First-principles data

Formula, Case, Method, Shortest intermolecular Al···C distance [Å]
solid Al(C9H11F6N2O)(Me)2 (C9H11F6N2O has SMILES CN(C)CCN=C(C=C([O-])C(F)(F)F)C(F)(F)F), "molecular crystal, space group P21/c, 4 formula units per primitive cell, hypothetical packing copied from the In analogue, an ordered model of a disordered crystal", rev-vdW-DF2, 3.96